PdFe3 (C2/m, #12) / r2SCAN meta-GGA (remark: not the ground state; doubtful: it includes the strain energy of another functional's geometry) / formation energy 0.26 eV per atom
CdSn5O6 (P4mm, #99) / MS2 / N(E) within ~0.4 eV of EF 0.163 states/eV per atom